Compound; System; Method; Remark; Isotropic C-13 HFC of the atom with the most spin, q = +1 [MHz]
C interstitial near the SiO2/4H-SiC(11-20) interface; 6.3 Å into 4H-SiC from interface 2, bonded to 1 C + 2 Si at charge +2 and to 1 C + 3 Si at charge -2; hybrid DFT (HSE06); "one site in one model; this method missed its lab check"; 23.4